Simulation summary

Y4InSnC2 (space group P-6m2) was studied in PET-OMAD-S (machine-learned potential) (remark: without LO-TO splitting), where its highest zone-center phonon equals 449 cm⁻¹.

WPd3Cu2 (space group P4/mmm) was studied in EAM (force field) (remark: doubtful: it relaxed to a cell whose proportions differ from the given one's by over 8%; without LO-TO splitting), where its highest zone-center phonon equals 223 cm⁻¹.

Au2Ag3 (space group Fdd2) was studied in PET-OMAD-S (machine-learned potential) (remark: without LO-TO splitting), where its highest zone-center phonon equals 171 cm⁻¹.

Within SevenNet-l3i5 (machine-learned potential), Nb6NiCu (space group I4/mmm) (remark: doubtful: it relaxed to a cell whose proportions differ from the given one's by over 8%; without LO-TO splitting) is found to have a highest zone-center phonon of 191 cm⁻¹.